Computed values

* Bi2ScSe3SCl (No. 8): PBEsol orientationally averaged effective hole mass (harmonic average) 0.543 m0, mixing enthalpy with respect to C2/m ScBi2S4Cl and C2/m ScBi2Se4Cl -0.874 meV per atom
* K2SBr3Cl3 (No. 42): PBEsol+D3(BJ) (remark: doubtful) orientationally averaged effective hole mass (harmonic average) 0.873 m0
* ordered W0.5Mo0.5Te2 (No. 35), 2D sheet, 3-layer: r²SCAN+rVV10 (remark: doubtful) orientationally averaged effective hole mass (harmonic average) 0.493 m0
* AlGaSe3 (No. 12), 2D sheet, 2-layer: GAM orientationally averaged effective hole mass (harmonic average) 2.712 m0
* ordered Cs0.5Rb1.5AgP0.5As0.5 (No. 6): r2SCAN orientationally averaged effective hole mass (harmonic average) 1.867 m0, mixing enthalpy with respect to Amm2 Cs4Ag2PAs and Amm2 Rb4Ag2PAs 5.664 meV per atom
* TeAsCl (No. 156), 2D sheet, 1-layer: r²SCAN+D3(BJ) orientationally averaged effective hole mass (harmonic average) 0.858 m0
* RhLiSe2 (No. 164): MS2 orientationally averaged effective hole mass (harmonic average) 0.732 m0
* ZrGeSeTe3 (No. 36), 2D sheet, 1-layer: rVV10 orientationally averaged effective hole mass (harmonic average) 0.449 m0
* ZnCsAs (No. 12): HSE06 (remark: doubtful) orientationally averaged effective hole mass (harmonic average) 0.335 m0
* ordered CsK0.5Rb0.5Te0.5Se2.5 (No. 8): optPBE-vdW orientationally averaged effective hole mass (harmonic average) 1.749 m0, mixing enthalpy with respect to Cm Cs2KRbTe6 and Cm Cs2KRbSe6 -24.68 meV per atom
* NaICl2 (No. 194): optB86b-vdW orientationally averaged effective hole mass (harmonic average) 1.343 m0
* PbGeSn4S4TeSe (Cm): mBJ orientationally averaged effective hole mass (harmonic average) 0.308 m0
* ordered Cd0.2Zn0.8S0.4Se0.6 (No. 44): r²SCAN+D3(BJ)-ATM orientationally averaged effective hole mass (harmonic average) 0.354 m0
* AlPSiS (No. 156): LDA orientationally averaged effective hole mass (harmonic average) 0.452 m0
* Cu2MgSiSSe3 (No. 8): SCAN+rVV10 orientationally averaged effective hole mass (harmonic average) 0.521 m0
* Pb6S2Te3Se (No. 5): BEEF-vdW (remark: doubtful) orientationally averaged effective hole mass (harmonic average) 0.137 m0